Calculated properties

When trigonal Zn3Se2Te (P31m) is calculated with PET-OMAD-S (machine-learned potential), the B0 is 56 GPa. When trigonal AlInSi2Te6 (P312) is calculated with HSE06+D3, the B0 is 23 GPa.